Calculated properties

Formula	System	Theory	Remark	Infrared intensity (per cell, field normal to the surface) [km/mol]
otherwise H-covered Si(001)-2×1	band of the rock of SiH2 bonded to two Si (one mode per cell) at the reacting site before the step Cl* + H* → HCl(g) (with one atom from each of two neighbouring top atoms that aren't dimerised (SiH-Cl and SiH-H); each site atom also has an outer H), 2.4 nm² cell	r2SCAN+rVV10	not checked against measurements; this method's intensities are noisy on Si and Ge, and weak ones by twofold or more; less sure, as it couples to atoms that were held	0.0
a-SiO2 surface at a coverage of 4.1 OH/nm²	band of the C-H stretch of CH bonded to two C and Hf (5 modes per cell) at the reacting site after the step O-H* + O-Hf(C5H5)(NMe2)2* → (O)2Hf(C5H5)(NMe2)* + HNMe2 (earlier: HfCp(NMe2)3 binds at O-H and loses NMe2 as HNMe2), 1.5 nm² surface cell	r2SCAN+rVV10	not checked against measurements; one small patch, and a learned potential made the glass; the product may have lower forms	4.0